4H-silicon carbide, cobalt substituting for silicon, at the h site of Si, total magnetic moment 4 μ_B for q = -1 and 3 μ_B for q = -2 | HISS + one-dimensional multiphonon theory with HSE06 coupling (remark: the spin is unsure; from an extrapolated curve; other routes probably dominate; such values missed their lab check badly, and real capture can be far faster) | direct multiphonon capture cross-section at 300 K (hole capture at charge -2) 1.4e-24 cm²
m-hafnium oxide, complex of an interstitial hydrogen atom and lanthanum substituting for hafnium, spin-polarized, total moment 1 μB at charge state +1 and 0 μB at charge state 0, not the lowest-energy structure but a metastable one at charge state 0 | HISS + one-dimensional multiphonon theory with HSE06 coupling (remark: the host also self-traps holes; such values missed their lab check badly, and real capture can be far faster) | direct multiphonon capture cross-section at 300 K (hole capture at charge 0) 2.9e-15 cm²
wurtzite gallium nitride [#186], silicon substituting for nitrogen, net spin moment: 0 μB for charge +3, 1 μB for charge +2 | DD-r²SCAN + one-dimensional multiphonon theory with HSE06 coupling (remark: it has rearranged away from the named sites; one charge is never the lowest (negative U); the same atoms are lower as another defect; other routes probably dominate; such values missed their lab check badly, and real capture can be far faster) | direct multiphonon capture cross-section at 300 K (electron capture at charge +3) 1.5e-23 cm²
β-Si3N4 [P63/m], As on N's site, on the N site with 3 Si neighbours at a mean 1.74 Å, net spin 1 μB at charge +1 and 0 μB at charge 0, in a metastable form at charge +1 | HISS + one-dimensional multiphonon theory with HSE06 coupling (remark: one charge is never the lowest (negative U); such values missed their lab check badly, and real capture can be far faster) | direct multiphonon capture cross-section at 300 K (hole capture at charge 0) 3.1e-16 cm²
diamond cubic silicon [#227], sulfur-vacancy complex, net spin moment: 0 μB for charge 0, 1 μB for charge -1 | r²SCAN + one-dimensional multiphonon theory with HSE06 coupling (remark: the spin is unsure; the carrier changes its orbital on the way; one charge would lose its carrier to a band; such values missed their lab check badly, and real capture can be far faster) | direct multiphonon capture cross-section at 300 K (electron capture at charge 0) 3.1e-15 cm²